Simulation summary

- HgNa2Te2 (No. 11), cell parameters taken from In2HgTe2: DFT-HSE06 computed bandgap 0.00 eV
- Cl2HfI4K2 (No. 12): GW (G0W0 from r²SCAN) computed bandgap 4.33 eV
- C3Ge3Pb2 (No. 42): DFT-PBEsol ΘD (elastic) 347.2 K
- CaGa2N3PSi (No. 8): SevenNet-0 (machine-learned potential) (remark: doubtful: the cell and its end members may not have kept one structure) ΔE_mix vs. I-42m CaGa2SiN4 and I-42m CaGa2SiP4 126.6 meV atom⁻¹